{"formula": "D022 vanadium trialuminide", "case": "(110) in-plane biaxial strain of -0.5%", "xc": "AM05", "cell volume per atom [Å³ per atom]": 14.3}
{"formula": "InVO4", "sg": "I41/a", "xc": "LDA", "ΔHf [eV per atom]": -2.27}
{"formula": "La2 P2 Pd1 Pt1", "sg": "P6̄m2", "xc": "rMS-RPBEl", "cell volume per atom [Å³ per atom]": 21.0}
{"formula": "Cu3 Ge1 La4", "sg": "Pmm2", "case": "(001) in-plane biaxial strain of +1.6%", "xc": "MS-B86bl", "near-Fermi-level density of states (DOS, window half-width ≈ 0.2 eV) [states/eV per atom]": 1.068}
{"formula": "B1 Pd1 Ti1", "sg": "P3̄m1", "xc": "PBEsol", "lowest zone-centre optic mode frequency (negative when imaginary) [cm-1]": 76.89, "basal-plane resistivity due to electron-phonon scattering at 300 K [μΩ cm]": 5.263, "ρph(300 K) along c [μΩ cm]": 53.66, "electron-phonon interaction constant lambda": 0.188, "electron MFP at 300 K [nm]": 14.88}
{"formula": "Hf3TaN", "sg": "Pm-3m", "xc": "PBEsol", "near-Fermi-level density of states (DOS, window half-width ≈ 0.2 eV) [states/eV per atom]": 0.565, "GH [GPa]": 103.9, "modulus of elasticity (Hill average) [GPa]": 261.5, "elastic tensor component C11 [GPa]": 297.3, "elastic tensor component C12 [GPa]": 122.9, "elastic tensor component C44 [GPa]": 116.7}
{"formula": "MoPtNi2", "sg": "I-4m2", "xc": "PBEsol", "incompressibility [GPa]": 276}
{"formula": "Zr6AgGa", "sg": "Pm-3", "xc": "r2SCAN", "near-Fermi-level density of states (DOS, window half-width ≈ 0.2 eV) [states/eV per atom]": 0.919}
{"formula": "La1 O4 W1", "sg": "Cmmm", "xc": "PET-OMat-S (machine-learned potential)", "cell volume per atom [Å³ per atom]": 15.0}
{"formula": "SrInS2Cl", "sg": "C2/m", "xc": "r2SCAN", "cell volume per atom [Å³ per atom]": 28.1}
{"formula": "Sb2S2Se", "sg": "R-3m", "case": "at 2 GPa", "xc": "r²SCAN+D3(BJ)", "lowest zone-centre optic mode frequency (negative when imaginary) [cm-1]": 59.58}
{"formula": "Ge4 Mo1 Nb1", "sg": "C2/m", "xc": "r²SCAN+SOC", "cell volume per atom [Å³ per atom]": 15.6}